{"compound": "amorphous HfO2 with 6.7 OH/nm²", "system": "reaction Hf(NMe2)4 → HfC8H24N4(H)* (in which the surface's O-H bond parts, with what it took from the surface in brackets; Hf(NMe2)4 = tetrakis(dimethylamido)hafnium) at a full inhibitor layer of hexafluoroacetylacetone (enol) (bound by Hhfac + OH* → C5HO2F6* + H2O; 2.5 per nm²), 1.19 nm² cell, gas at 10 Pa", "method": "transition-state theory on rev-vdW-DF2//r²SCAN+rVV10", "remark": "not checked against measurements; an unconfirmed saddle; one patch of a glass that a learned potential made; other bonds change too; with estimated vibrations", "log10 of the reverse rate constant in s⁻¹ (250 °C)": 10.4}
{"compound": "NH2/NH-terminated amorphous Si3N4 (4.3 NH2/nm², 4.3 NH/nm²)", "system": "reaction RuO4 → RuO4* (in which the surface's Si-N bond parts), 1.16 nm² cell, gas at 10 Pa", "method": "transition-state theory on HSE06-D3(BJ)//r²SCAN+rVV10", "remark": "r2SCAN+rVV10 missed its lab check on sticking probabilities; an unconfirmed saddle; its edge-sharing tetrahedra may be unusually reactive; its electronic state is in doubt; one patch of a glass that a learned potential made; the slab has a lower form; with estimated vibrations", "log10 of the reverse rate constant in s⁻¹ (250 °C)": -12.2}
{"compound": "amorphous Al2O3 with 7.2 OH per nm²", "system": "reaction OH* + HCOOH → O2CH* + H2O, 1.11 nm² cell, gas at 10 Pa", "method": "transition-state theory on optB88-vdW//r²SCAN+rVV10", "remark": "r2SCAN+rVV10 missed its lab check on sticking probabilities; one patch of a glass that a learned potential made; the slab has a lower form; with estimated vibrations", "log10 of the reverse rate constant in s⁻¹ (250 °C)": 11.9, "log10 of the reaction probability per collision (250 °C)": -0.6}
{"compound": "bare copper(111)", "system": "reaction MoO2Cl2 → MoO2Cl* + Cl* at a full inhibitor layer of 3-hexyne (bound by hexyne → C6H9* + ½ H2; 2.7 per nm²), less one molecule per cell,, 1.48 nm² cell, gas at 10 Pa", "method": "transition-state theory on optB88-vdW//r²SCAN+rVV10", "remark": "not checked against measurements; from a constrained structure, not a true saddle; the inhibitors move aside, over an unknown barrier; with estimated vibrations", "log10 of the reverse rate constant in s⁻¹ (400 °C)": 11.1, "log10 of the forward rate per site in s⁻¹, ignoring the reverse reaction (400 °C)": 4.2}
{"compound": "bare tungsten(110)", "system": "reaction SiH3(NSi2H6) → SiH2(NSi2H6)* + H* at a full inhibitor layer of aniline (bound by aniline → C6H6N* + ½ H2; 2.0 per nm²), 1.48 nm² cell, gas at 10 Pa", "method": "transition-state theory on optB88-vdW//r²SCAN+rVV10", "remark": "not checked against measurements; from a constrained structure, not a true saddle; other bonds change too; with estimated vibrations", "log10 of the reverse rate constant in s⁻¹ (250 °C)": 11.5}
{"compound": "amorphous SiO2 with 4.1 OH per nm²", "system": "reaction [C4H9O3P]H* + Mo(NtBu)2(NMe2)2 → [C4H9O3P]Mo(NtBu)2(NMe2)* + HNMe2 (Mo(NtBu)2(NMe2)2 = bis(tert-butylimido)bis(dimethylamido)molybdenum) at a full inhibitor layer of butylphosphonic acid (bound by BuPO3H2 + OH* → PC4H10O3* + H2O; 3.4 per nm²), less one molecule per cell,, 1.45 nm² cell, gas at 10 Pa", "method": "transition-state theory on ωB97M-V//r²SCAN+rVV10", "remark": "not checked against measurements; a chelated product may be lower; a lower path may exist; from a constrained structure, not a true saddle; one patch of a glass that a learned potential made; the slab has a lower form; the top may be a constrained point on the way into the layer; with estimated vibrations", "log10 of the reverse rate constant in s⁻¹ (250 °C)": -0.6}
{"compound": "bare ruthenium(0001)", "system": "reaction RuO4 → RuO3* + O* at a full inhibitor layer of butyl(dimethylamino)dimethylsilane (bound by SiMe2(nBu)(NMe2) → SiC8H20N* + ½ H2; 1.9 per nm²), less one molecule per cell,, 1.57 nm² cell, gas at 10 Pa", "method": "transition-state theory on r²SCAN+rVV10", "remark": "not checked against measurements; an unconfirmed saddle; with estimated vibrations", "log10 of the reverse rate constant in s⁻¹ (250 °C)": 10.9, "log10 of the reaction probability per collision (250 °C)": 0.0}
{"compound": "TiN(111), with a full layer of O in the places of the next N, and H on one O in three, carrying the product of O-H* + RuO4 → O* and (RuO4·H)*", "system": "reaction RuO3(OH)* + H2 → RuHO2(OH)2*, 0.93 nm² cell, gas at 10 Pa", "method": "transition-state theory on r²SCAN+rVV10", "remark": "not checked against measurements; the reference surface relaxed to a lower form", "log10 of the reverse rate constant in s⁻¹ (250 °C)": 1.6}